{"compound": "SrZn2PtGe", "space_group": "I4mm", "system": "on the lattice of SrMg2PtGe", "method": "HSE", "density of states within about 0.2 eV of the Fermi level [states/eV per atom]": 0.384}
{"compound": "SnAuCu", "space_group": "No. 216", "method": "r²SCAN", "density of states within about 0.2 eV of the Fermi level [states/eV per atom]": 0.360, "mean Fermi velocity [10⁵ m/s]": 11.52, "Drude plasma energy (mean over directions) [eV]": 7.913, "resistivity times mean free path, ρλ (mean over directions) [10⁻¹⁶ Ω m²]": 9.133}
{"compound": "SnNiPtSc", "space_group": "No. 216", "method": "HSE", "density of states within about 0.2 eV of the Fermi level [states/eV per atom]": 0.394, "mean Fermi velocity [10⁵ m/s]": 6.366, "shear modulus (Hill average) [GPa]": 35.08, "Young's modulus (Hill average) [GPa]": 97.65, "elastic constant C11 [GPa]": 170.8, "elastic constant C12 [GPa]": 140.0}
{"compound": "ReWS₄", "space_group": "No. 187", "method": "r2SCAN+D3(BJ)", "density of states within about 0.2 eV of the Fermi level [states/eV per atom]": 0.580}
{"compound": "AlRhRu₂", "space_group": "No. 10", "method": "HSE", "density of states within about 0.2 eV of the Fermi level [states/eV per atom]": 0.772, "mean Fermi velocity [10⁵ m/s]": 4.203}
{"compound": "WRu2Si", "space_group": "P4/mmm", "method": "r2SCAN+rVV10", "density of states within about 0.2 eV of the Fermi level [states/eV per atom]": 0.515, "mean Fermi velocity [10⁵ m/s]": 5.640}
{"compound": "HfCo₂Si₂", "space_group": "No. 139", "system": "+1.5% biaxial strain in the (100) plane", "method": "r²SCAN", "density of states within about 0.2 eV of the Fermi level [states/eV per atom]": 0.423, "Drude plasma energy (mean over directions) [eV]": 4.475, "resistivity times mean free path, ρλ (mean over directions) [10⁻¹⁶ Ω m²]": 12.94, "energy relative to the unstrained cell [meV/atom]": 6.724, "mean in-plane stress, positive in tension [GPa]": 5.414}
{"compound": "MoHfC", "space_group": "No. 157", "method": "r²SCAN", "density of states within about 0.2 eV of the Fermi level [states/eV per atom]": 0.533}
{"compound": "β-GaCo", "system": "-1% uniaxial strain along [001]", "method": "LDA", "remark": "doubtful: the average over energy may be far from the value at the Fermi level itself, and can even change the other way", "density of states within about 0.2 eV of the Fermi level [states/eV per atom]": 0.684, "mean Fermi velocity [10⁵ m/s]": 2.765}
{"compound": "GaTi₂", "space_group": "No. 139", "method": "BLYP", "density of states within about 0.2 eV of the Fermi level [states/eV per atom]": 0.685, "mean Fermi velocity [10⁵ m/s]": 2.992}
{"compound": "Ti6Ga2C", "space_group": "P4/mmm", "method": "HSE", "density of states within about 0.2 eV of the Fermi level [states/eV per atom]": 0.629, "shear modulus (Hill average) [GPa]": 88.16, "Young's modulus (Hill average) [GPa]": 220.3, "elastic constant C11 [GPa]": 277.7, "elastic constant C12 [GPa]": 84.60, "elastic constant C13 [GPa]": 96.05}
{"compound": "MnPt", "space_group": "No. 166", "method": "GGA-PBEsol", "remark": "not the ground state; doubtful", "density of states within about 0.2 eV of the Fermi level [states/eV per atom]": 1.271, "mean Fermi velocity [10⁵ m/s]": 3.287}
{"compound": "Al₄RhCu₃", "space_group": "No. 65", "method": "SCAN", "density of states within about 0.2 eV of the Fermi level [states/eV per atom]": 0.200}
{"compound": "Zr₂Lu₃N₄", "space_group": "No. 164", "system": "on the lattice of Y3Zr2N4", "method": "LDA", "density of states within about 0.2 eV of the Fermi level [states/eV per atom]": 0.415}
{"compound": "CuSbAs₂", "space_group": "No. 122", "method": "r²SCAN", "density of states within about 0.2 eV of the Fermi level [states/eV per atom]": 0.094}
{"compound": "SnTi₂", "space_group": "No. 194", "system": "+3% biaxial strain in the (0001) plane, other dimensions held", "method": "r2SCAN+SOC", "density of states within about 0.2 eV of the Fermi level [states/eV per atom]": 0.549, "energy relative to the unstrained cell [meV/atom]": 30.72, "mean in-plane stress, positive in tension [GPa]": 8.362}